Simulation summary

compound; case; method; remark; result
AlHMe2 adsorbed on Si(100)-(2×1), with one H on each dimer atom; coverage 0.85 per nm², intact; r2SCAN+rVV10; at best metastable, as a reacted form is lower in r2SCAN+rVV10; "total Bader charge summed over the adsorbate atoms, net of nuclear charge 0.04 e; vacuum level shift ΔE_vac due to adsorption 0.03 eV"
β-trisilicon tetranitride; Sb substituting for N (Sb(N)), N sublattice position coordinated by 3 Si atoms, mean separation 1.74 Å, total spin magnetization 1 μB (charge state -3), 0 μB (charge state -4); HSE06; "it has rearranged away from the named sites; one charge is never the lowest (negative U); an unsure charge correction"; "mass-weighted displacement ΔQ between charge states -3 and -4 3.77 amu^½ Å; maximum displacement of any atom between the q = -3 and q = -4 geometries 0.28 Å"
amorphous SiO2 surface bearing 4.1 OH groups per nm²; "reaction O-H* + Ru(EtCp)2 → O-Ru(EtCp)* + EtCpH (Ru(EtCp)2 = bis(ethylcyclopentadienyl)ruthenium) at a full inhibitor layer of CF3COOH (bound by CF3COOH + OH* → C2O2F3* + H2O; 3.4 per nm²), less one molecule per cell,, 1.45 nm² supercell"; ωB97M-V//r2SCAN+rVV10; "not checked against measurements; one patch of a glass that a learned potential made; the separated products may be too high; the slab has a lower form"; reaction energy from the separated reactants to the separated products 2.15 eV
Mo(NH)F5 bound to the (001) face of β-Mo2N terminated by both molybdenum and nitrogen; -; RPBE//rev-vdW-DF2; the same calculation in rev-vdW-DF2 missed its lab check; E_form using solid Mo and HF, NH3 and H2 gases as references -3.24 eV